Simulation summary

We ran transition-state theory on optB88-vdW//r²SCAN+rVV10 on the reaction Ge-H* + SiH3Me → Ge-SiH2Me* + H2 (SiH3Me = methylsilane) on H-terminated Ge(100)-(2×1), one H per surface dimer atom (supercell area 1.28 nm², p_gas = 10 Pa) (remark: r2SCAN+rVV10 missed its lab check on sticking probabilities; other bonds change too) and found that its Arrhenius activation energy of the reaction from the adsorbed state (250 °C) is 1.47 eV, its log10 of the rate constant of the reaction from the adsorbed state in s⁻¹ (250 °C) is -2.5, its log10 of the reverse rate constant in s⁻¹ (250 °C) is -6.5 and its log10 of the reaction probability per collision (250 °C) is -15.4.
We ran transition-state theory on rev-vdW-DF2//r²SCAN+rVV10 on the reaction [C2H3O2]* + HfCl4 → Cl* + [C2H3O2]HfCl3* at a full inhibitor layer of acetic acid (bound by AcOH → C2H3O2* + ½ H2; 5.6 per nm²) on bare TiN(100) (1.78 nm² cell, gas at 10 Pa) (remark: not checked against measurements; from a constrained structure, not a true saddle; with estimated vibrations) and found that its Arrhenius activation energy of the reaction from the adsorbed state (250 °C) is 1.44 eV, its log10 of the rate constant of the reaction from the adsorbed state in s⁻¹ (250 °C) is -2.3 and its log10 of the reaction probability per collision (250 °C) is -17.1.
When the reaction MoCl5 → MoCl4* + Cl* at a full inhibitor layer of trimethoxy(propyl)silane (bound by Si(nPr)(OMe)3 → SiC6H15O3* + ½ H2; 1.9 per nm²) on clean (0001) surface of ruthenium (supercell area 1.57 nm², p_gas = 10 Pa) is calculated with transition-state theory on rev-vdW-DF2//r²SCAN+rVV10 (remark: not checked against measurements; an unconfirmed saddle; its electronic state is in doubt; the inhibitors move aside, over an unknown barrier; with estimated vibrations), the Arrhenius activation energy of the reaction from the adsorbed state (400 °C) is 0.17 eV, the log10 of the rate constant of the reaction from the adsorbed state in s⁻¹ (400 °C) is 11.9 and the log10 of the forward rate per site in s⁻¹, ignoring the reverse reaction (400 °C) is 4.1.
When the reaction O-H* + HfCl4 → O-HfCl3* + HCl on disordered RuO2 on Ru(0001) with an OH density of 3.8 nm⁻² (ruthenium native-oxide model) (supercell area 1.57 nm², p_gas = 10 Pa) is calculated with transition-state theory on rev-vdW-DF2//r²SCAN+rVV10 (remark: this method missed its lab check on sticking probabilities; a structure isn't fully relaxed; includes a change of the surface's moments; its electronic state is in doubt; one patch of a glass that a learned potential made; with estimated vibrations), the Arrhenius activation energy of the reaction from the adsorbed state (250 °C) is 0.95 eV and the log10 of the rate constant of the reaction from the adsorbed state in s⁻¹ (250 °C) is 2.7.
We ran transition-state theory on rev-vdW-DF2//r²SCAN+rVV10 on the reaction Ru(tmm)(CO)3 → C7H5O3Ru* + H* (by C-H scission; Ru(tmm)(CO)3 = tricarbonyl(trimethylenemethane)ruthenium) at a full inhibitor layer of acetic acid (bound by AcOH → C2H3O2* + ½ H2; 6.8 per nm²), less one molecule per cell, on clean (0001) surface of cobalt (supercell area 1.47 nm², p_gas = 10 Pa) (remark: not checked against measurements; an unconfirmed saddle; the inhibitors move aside, over an unknown barrier; the top may be a constrained point on the way into the layer; with estimated vibrations) and found that its Arrhenius activation energy of the reaction from the adsorbed state (250 °C) is 1.46 eV, its log10 of the rate constant of the reaction from the adsorbed state in s⁻¹ (250 °C) is -1.8, its log10 of the reverse rate constant in s⁻¹ (250 °C) is 10.8 and its log10 of the reaction probability per collision (250 °C) is -14.6.
When the reaction O-H* + MoCl5 → O-MoCl4* + HCl at a full inhibitor layer of CF3COOH (bound by CF3COOH + OH* → C2O2F3* + H2O; 3.4 per nm²), less one molecule per cell, on OH-terminated amorphous SiO2 (4.1 OH nm⁻²) (supercell area 1.45 nm², p_gas = 10 Pa) is calculated with transition-state theory on rev-vdW-DF2//r²SCAN+rVV10 (remark: not checked against measurements; one patch of a glass that a learned potential made; the slab has a lower form; with estimated vibrations), the Arrhenius activation energy of the reaction from the adsorbed state (400 °C) is 0.98 eV, the log10 of the rate constant of the reaction from the adsorbed state in s⁻¹ (400 °C) is 4.5, the log10 of the reverse rate constant in s⁻¹ (400 °C) is 8.9 and the log10 of the reaction probability per collision (400 °C) is -8.8.
We ran transition-state theory on HSE06-D3(BJ)//r²SCAN+rVV10 on the reaction [C6H6N]* + Ru(tmm)(CO)3 → [C6H6N]Ru(tmm)(CO)2* + CO (Ru(tmm)(CO)3 = tricarbonyl(trimethylenemethane)ruthenium) at a full inhibitor layer of aniline (bound by aniline + OH* → C6H6N* + H2O; 3.9 per nm²) on amorphous Ta2O5 with 4.7 OH per nm² (1.27 nm² cell, gas at 10 Pa) (remark: not checked against measurements; one patch of a glass that a learned potential made; the slab has a lower form; with estimated vibrations) and found that its Arrhenius activation energy of the reaction from the adsorbed state (250 °C) is 2.47 eV, its log10 of the rate constant of the reaction from the adsorbed state in s⁻¹ (250 °C) is -11.1, its log10 of the reverse rate constant in s⁻¹ (250 °C) is 12.4 and its log10 of the reaction probability per collision (250 °C) is -24.3.
We ran transition-state theory on rev-vdW-DF2//r²SCAN+rVV10 on the reaction Ru(EtCp)2 → C14H17Ru* + H* (by C-H scission; Ru(EtCp)2 = bis(ethylcyclopentadienyl)ruthenium) at a full inhibitor layer of butanethiol (bound by BuSH → C4H9S* + ½ H2; 6.1 per nm²), less one molecule per cell, on bare Cu(111) (1.48 nm² cell, gas at 10 Pa) (remark: not checked against measurements; an unconfirmed saddle; with estimated vibrations) and found that its Arrhenius activation energy of the reaction from the adsorbed state (250 °C) is 2.41 eV, its log10 of the rate constant of the reaction from the adsorbed state in s⁻¹ (250 °C) is -9.4, its log10 of the reverse rate constant in s⁻¹ (250 °C) is 7.8 and its log10 of the reaction probability per collision (250 °C) is -22.1.